Computed values

the gas-phase insertion MoOF4 + SiF2 → MoO(SiF3)F3 / ωB97X-D3(BJ) / Mo Hirshfeld charge (product) 0.95 e / Si Hirshfeld charge (product) 0.45 e
monoclinic (P21/c) HfO2 with Zr on 50% of the cation sites, with the dopants filling adjacent cation planes in turn, normal to the polar phase's a axis, stress-free, Hf16Zr16O64 cell / HSE06 (remark: not checked against measurements) / mean high-frequency relative permittivity 4.39